DFT results

Q: What does scalar-relativistic LDA give for the Nb–La pair (neutral atoms, isolated) (lowest electronic state found, unrestricted calculation) (remark: unlike r2SCAN's)?
A: The difference between the numbers of majority- and minority-spin electrons at 1.4 Å is 2, the difference between the numbers of majority- and minority-spin electrons at 1.5 Å is 2, the difference between the numbers of majority- and minority-spin electrons at 1.6 Å is 2, the difference between the numbers of majority- and minority-spin electrons at 1.8 Å is 2 and the difference between the numbers of majority- and minority-spin electrons at 2 Å is 2.

Task: estimate the LAK on r2SCAN geometries result for an O atom (bonded to 1 In and 2 Ga; 3.86 Å from the defect) at an O vacancy holding one H (charge -1; as H on metal; the missing O was bonded to 3 In and 1 Ga; nearest metals In at 2.1 Å, In at 2.3 Å, Ga at 2.4 Å, In at 2.6 Å and Ga at 3.7 Å) in InGaZnO4 in the amorphous phase (remark: such values missed their lab check; a learned potential made the glass; metals trap two of the electrons, and in HSE06 such forms are almost never as stable as charge +1).
Answer: electric quadrupole coupling constant C_Q of the O-17 nucleus 4.98 MHz

Q: What does ωB97M-V//r2SCAN+rVV10 give for HfBr4 on dried a-SiO2, free OH density 1.4 × 10¹⁴ cm⁻², with strained, exposed Si (adsorbed as the whole molecule, 0.69 per square nanometre) (remark: the same calculation in r2SCAN+rVV10 missed its lab check; one small patch, and a learned potential made the glass; the surface is metastable, as it has a lower form; at best metastable, as a reacted form is lower in r2SCAN+rVV10)?
A: The E_slab+ads − E_slab − E_ads,free is -1.31 eV.

Q: What does r2SCAN + transition-state theory give for an O vacancy in amorphous In-Ga-Zn oxide (In:Ga:Zn = 1:3:2) (168-atom sample no. 7) (remark: a learned potential made the glass; not checked against measurements)?
A: The activation energy of the defect diffusion coefficient, charge +2, 100–400 °C is 1.23 eV and the log10 D0 (cm²/s), q = +2, 100–400 °C is -1.5.

Q: What does HSE06 give for wurtzite AlN with Be on 8.33% of the cation sites and Zr on 8.33% of the cation sites (stress-free, one quasi-random Al40Be4Zr4N48 cell, single domain) (remark: not checked against measurements)?
A: The piezoelectric modulus e33 is 1.88 C m⁻², the piezoelectric modulus e31 is -0.66 C m⁻², the piezoelectric modulus e15 is -0.29 C m⁻² and the e31,f is -1.41 C m⁻².

Q: What does RPBE//r2SCAN+rVV10 give for the reaction Ni(PF3)* + 2 Cl* → Ni vacancy + NiCl2(PF3)(g) at a top Ni atom (originally bonded to 5 Cl) on NiCl2(10-14) (1.44 nm² cell) (remark: not checked against measurements; another spin state is close in energy)?
A: The E_des(etch product) is 1.15 eV.

Q: What does ωB97M-V//ωB97X-D3(BJ) give for the gas-phase dissociation GaHMe⁻ → GaMe + H⁻ (remark: not checked against measurements)?
A: The dissociation energy D_0 is 1.82 eV.

Q: What does r2SCAN give for a Ga atom (neighbours O at 1.78, 1.85, 1.89, 1.91 and 2.32 Å; nearest metal Ga at 2.92 Å; 4.92 Å from the defect) at an O vacancy (charge +1; the missing O was bonded to 3 Ga; nearest metals Ga at 1.9 Å, Ga at 2.4 Å, Ga at 3.0 Å, Ga at 3.2 Å and Ga at 3.7 Å) in amorphous Ga2O3 (remark: a learned potential made the glass; this form is never the stable one in HSE06)?
A: The spin-up minus spin-down s-electron count in the atomic PAW sphere is 0.001 electrons, the p-orbital spin population in the atom's PAW sphere is 0.001 electrons and the d component of the site-projected spin magnetisation (PAW sphere) is 0.001 electrons.

Q: What does HSE06 give for substitutional Ru on the Ga site in GaN (gallium nitride) (remark: a lower state may be missing; a further charge may be stable)?
A: The maximum stable charge state is 2 e and the lower end of the stable charge-state range is -1 e.

Task: estimate the ωB97M-V//PBE0-D3(BJ) result for the gas-phase reaction SeH(OSiMe3) → Se + SiMe3(OH) (remark: not checked against measurements; the products need a change of spin).
Answer: ΔH‡_298K for a single step 172.2 kJ mol⁻¹, one-step free-energy barrier, ΔG‡, at T = 298 K and p = 1 bar 173 kJ mol⁻¹, one-step free-energy barrier, ΔG‡, at T = 500 K and p = 1 bar 174 kJ mol⁻¹ and one-step free-energy barrier, ΔG‡, at T = 700 K and p = 1 bar 176 kJ mol⁻¹

Task: estimate the rev-vdW-DF2 result for the reaction SiCl2I* → SiClI* + Cl* on Ni-terminated δ-Ni2Si(100) (axes b < a < c) (remark: this method missed its lab check; a bond is so stretched that an adsorbate may be little more than its pieces).
Answer: activation energy from the adsorbed reactant 0.32 eV

Q: What does transition-state theory on r2SCAN+rVV10 give for 1,3-dimethylimidazol-2-ylidene adsorbed on amorphous Al2O3 with 7.2 OH per nm² (1.11 nm² cell) (remark: not checked against measurements; one patch of a glass that a learned potential made; the slab has a lower form)?
A: The molecular desorption activation energy from the local Arrhenius slope at 250 °C is 1.74 eV, the log10(A_des / s⁻¹) for molecular desorption at 250 °C is 18.0, the log10 of the rate constant for non-dissociative desorption in s⁻¹ at 150 °C is -2.8, the log10 of the rate constant for non-dissociative desorption in s⁻¹ at 250 °C is 1.2, the log10 of the rate constant for non-dissociative desorption in s⁻¹ at 350 °C is 3.9 and the log10 of the rate constant for non-dissociative desorption in s⁻¹ at 450 °C is 5.8.

Q: What does HSE06 ΔSCF on r2SCAN+rVV10 geometries give for a surface Si atom (bonded to Si, and to 2 F and N of the adsorbate; 1.2 Å above the adsorbate-free surface's top heavy atom) beside reacted NF3 (split into FN (on Si) and 2 × F (on Si)) on Si(100)-(2×1) with the dangling bond of every dimer atom saturated by one H (coverage = 0.85/nm2) (remark: other products may be lower)?
A: The Si 2p3/2 XPS peak position on a binding-energy scale zeroed at the adsorbate-free surface's vacuum level and calibrated with one measured line is 106.98 eV and the Si 2p3/2 chemical shift referenced to the substrate's own Si 2p3/2 line is 3.07 eV.

Task: estimate the r2SCAN+rVV10 result for a free-standing (010) slab of polar orthorhombic (Pca21) HfO2 with 2 cation layers (bulk P along [001], H2O surface density of 2 per 26 Å² on each of the two faces) (remark: not checked against measurements).
Answer: in-plane surface stress τ in the direction of the 5.04 Å cell vector (positive in tension) -1.16 N/m, surface stress ⊥ 5.04 Å cell edge (+ tensile, − compressive) -1.81 N/m and unsigned shear surface stress along the cell's 5.04 Å side 0.00 N/m

Task: estimate the r2SCAN ΔSCF on r2SCAN+rVV10 geometries result for a Cl atom (bonded to Ir of the surface; accepting an H bond from O) of reacted SiHCl3 (split into Cl2Si (on Ir and O), H (on O) and Cl (on Ir)) on (2×2) phase of fcc-site O on Ir(111) at 1/4 ML coverage (coverage = 0.98/nm2) (remark: its lab check passed, but had no case like this; other products may be lower).
Answer: Cl 2p3/2 core-level binding energy relative to EF (calibrated against one experimental peak) 197.29 eV

Q: What does r2SCAN+rVV10 give for initially bare Ru(0001), after adsorbing 23.8 O per nm² (0.76 nm² cell) (remark: a rebuilt layer, which a real surface needn't reach; r2SCAN+rVV10's magnetism here may be an artefact)?
A: The mean net atomic charge (Bader) before modification, surface Ru that gains 3 added O neighbours is -0.06 e, the ⟨q_Bader⟩ after modification, surface Ru coordinated by 3 added O is 0.80 e, the mean interatomic distance, prior to modification, along the Ru–Ru back bonds that stay intact, for surface Ru binding 3 added O is 2.661 Å and the final mean length of surviving Ru–Ru back bonds at surface Ru coordinated by 3 added O is 2.690 Å.

Task: estimate the rev-vdW-DF2 result for hydrogen interstitial in the subsurface region of tetragonal MoSi2(112) (Si-terminated) (least tightly bound of 8 adsorbed H per cell (9.7 per nm²), incorporated at its most favorable site 2.15 to 4.3 Å into the slab, with the others kept on the surface).
Answer: H vibrational frequency (lowest of three modes, frozen lattice) 935 cm^-1, intermediate frequency among the three frozen-host vibrational modes of the hydrogen atom 1063 cm^-1 and frequency ν of the stiffest of the three localized H modes with the host held fixed 1302 cm^-1

Task: estimate the r2SCAN+rVV10 result for a surface Al atom (bonded to 6 Ru and 4 Al, and to Cl of the adsorbate; level with the adsorbate-free surface's top heavy atom) beside reacted SiH2Cl2 (split into ClSi (on Ru), 2 × H (on Ru) and Cl (on Al and Ru)) on clean (110)-oriented RuAl surface (coverage = 1.00/nm2) (remark: other products may be lower).
Answer: distance from Al to its nearest bonded Ru neighbour 2.54 Å, longest Al–Ru bond 2.66 Å, smallest bond length d(Al–Al) 2.91 Å, length of the longest aluminum–aluminum bond 3.00 Å and Al–Cl bond length to the adsorbate 2.43 Å

Q: What does PBE0-D3(BJ) give for the gas-phase reaction AgCl → Ag + Cl?
A: The d(Ag-Cl) to the leaving ligand in the reactant is 2.289 Å, the cumulative Wiberg-Mayer bond order of the leaving ligand to the remaining fragment is 0.68, the relaxed force constant of the bond that breaks is 175 N/m, the QTAIM charge of the leaving ligand in the reactant is -0.56 e and the non-ZPE-corrected dissociation energy to fragments in their unrelaxed geometries is 307 kJ mol⁻¹.

Q: What does CCSD(T)//ωB97X-D3(BJ) give for the gas-phase dissociative electron attachment e⁻ + isoprene → CH2CHC(CH2)2 + H⁻ (parent molecule: 2-methyl-1,3-butadiene) (remark: not checked against measurements)?
A: The thermodynamic threshold (T = 0 K) is 3.14 eV.

Q: What does r2SCAN+rVV10 give for the reaction Si2Cl6 → SiCl3* + SiCl3* (dissociative adsorption; SiCl3 = trichlorosilyl) on Mo(110) with a 0.5 ML p(2×1) O overlayer in threefold hollow sites (1.12 nm² simulation cell) (remark: not checked against measurements)?
A: The product energy referenced to the separated reactants is -1.78 eV.

Q: What does HSE06-D3(BJ)//r2SCAN+rVV10 with a CCSD(T) cluster correction give for the reaction N-SiH2I* + H → N-SiH2* + HI (ligand's removal by a hydrogen atom; following N-H* + SiH2I2 → N-SiH2I* + HI; the grafted Si is bonded to one NH of the surface) on (0001) surface of β-Si3N4 covered with NH2 (6.0 nm⁻²) and NH (6.0 nm⁻²) (computational cell spanning 1.50 nm^2) (remark: not checked against measurements)?
A: The reaction energy after byproduct desorption, relative to the separated reactants is 0.35 eV, the energy of reaction with all products still adsorbed, relative to the isolated reactants is 0.02 eV and the desorption energy of the gas-phase product is 0.34 eV.

Task: estimate the r2SCAN result for polar orthorhombic Hf0.5Zr0.5O2 (space group 29) with a cation-site Ce fraction of 6.25% ((111) film, εxx = εyy = 0%, single SQS cell (Hf15Zr15Ce2O64)) (remark: not checked against measurements).
Answer: unit-cell parameter a 5.281 Å, cell length b 5.084 Å and lattice constant c 5.110 Å

Q: What does RPBE//rev-vdW-DF2 give for the reaction Al(CH3)3* → Al(CH3)2* + CH3* on Al/Ni-terminated NiAl(110) precovered with 4.3 CO per nm² (periodic surface cell of 0.94 square nanometres) (remark: the reactant is unbound in this method, so this means little)?
A: The activation energy from the adsorbed reactant is 0.18 eV.

Task: estimate the PBEsol result for polar orthorhombic (Pca21) Hf0.5Zr0.5O2 with B on 6.25% of the cation sites and compensating vacancies on 1.56% of the O sites (stress-free, one quasi-random Hf15Zr15B2O63 cell, uniform polarization reversal with oxygen crossing the cation planes, through Pbcm) (remark: the same calculation in r2SCAN+rVV10 missed its lab check; real films switch at far lower fields).
Answer: intrinsic coercive field from the maximum slope of the switching path, forward 30.5 MV/cm and Ec,int from the path's maximum slope, backward direction 51.5 MV/cm

Task: estimate the rev-vdW-DF2 result for NbI5* + SiCl3* -> NbI4* + SiCl3I* on Si-terminated NbSi2 (10-12) (remark: this method missed its lab check; further bonds break past the saddle).
Answer: transition-state energy relative to the separately adsorbed reactants 0.45 eV

Q: What does LAK on r2SCAN geometries give for a Zn atom (bonded to 4 O at 1.96 to 1.99 Å) in amorphous In-Ga-Zn oxide (In:Ga:Zn = 1:1:4) (defect-free, quenched sample 3) (remark: such values missed their lab check; a learned potential made the glass)?
A: The ⁶⁷Zn quadrupolar coupling constant C_Q is 14.5 MHz.

Task: estimate the transition-state theory on r2SCAN+rVV10 (no better than guessing on published processes) result for the initial uptake of tricarbonyl(trimethylenemethane)ruthenium after the inhibitor aniline (100 Pa; a full layer wherever it stays) on bare Ru(0001) versus amorphous SiO2 with 4.1 OH per nm² (precursor at 10 Pa) (remark: this method missed its lab check on sticking probabilities; first steps on ideal surfaces, not a film's selectivity; one patch of a glass that a learned potential made; the limits are for a further step that takes 1 s or no time; the reference surface relaxed to a lower form; the slab has a lower form; this approach missed its lab check on selectivity; uptake on Ru(0001) may be too high).
Answer: lower bound on the base-10 logarithm of the uptake rate on Ru(0001) relative to SiO2 at 250 °C 7.3, lower bound on the base-10 logarithm of the uptake rate on Ru(0001) relative to SiO2 at 350 °C 7.0, upper limit of log10 of the uptake rate on Ru(0001) over that on SiO2 at 250 °C 8.8 and upper limit of log10 of the uptake rate on Ru(0001) over that on SiO2 at 350 °C 10.3

Q: What does transition-state theory on r2SCAN+rVV10 give for the reaction HfCp(NMe2)3 → C11H22HfN3* + H* (by C-H scission; HfCp(NMe2)3 = (cyclopentadienyl)tris(dimethylamido)hafnium) on clean Co(0001) (0.84 nm² surface unit cell, gas-phase pressure of 10 Pa) (remark: this method missed its lab check on sticking probabilities; crowded by its periodic images)?
A: The Arrhenius activation energy referenced to the adsorbed state at 250 °C is 0.85 eV, the log10 of the forward prefactor in s⁻¹ at 250 °C, with the adsorbed state as the initial state is 17.3, the log10 of the rate constant from the adsorbed state in s⁻¹ at 250 °C is 9.1, the log10 of the backward rate constant (s⁻¹) at 250 °C is 6.9 and the decadic logarithm of the reaction probability per incident molecule at 250 °C is 0.0.

Task: estimate the binary-encounter-Bethe (BEB) theory on Hartree-Fock orbitals with an ωB97M-V threshold result for gaseous InHI2 (name: hydridodiiodoindium) (remark: not checked against measurements).
Answer: electron-impact total ionization cross section (TICS) at 10 eV 0.121 Å², electron-impact total ionization cross section (TICS) at 12 eV 1.53 Å², electron-impact total ionization cross section (TICS) at 15 eV 4.40 Å², electron-impact total ionization cross section (TICS) at 20 eV 8.14 Å², electron-impact total ionization cross section (TICS) at 30 eV 12.1 Å² and electron-impact total ionization cross section (TICS) at 50 eV 14.4 Å²

Task: estimate the r2SCAN result for interstitial H in amorphous In-Zn oxide (In:Zn = 1:3) (153-atom sample no. 7, Fermi level at the conduction band minimum, against ½H2) (remark: a learned potential made the glass; not checked against measurements; the trap may ionise in a larger cell).
Answer: E_form at the most stable site (OH beside 2 trapped e⁻, q = -1) 0.82 eV

Task: estimate the r2SCAN result for substitutional Ag on the Si site in TiSi2 (titanium disilicide) (Fddd) (rich conditions defined by equilibrium with the elemental solids or by vacancy formation energies falling to zero, other intermetallic or compound phases disregarded) (remark: not checked against measurements).
Answer: E_sol(Ag), Ti-rich, μ_Ag = E_bulk(Ag) 1.60 eV and E_sol(Ag), Si-rich, μ_Ag = E_bulk(Ag) 2.40 eV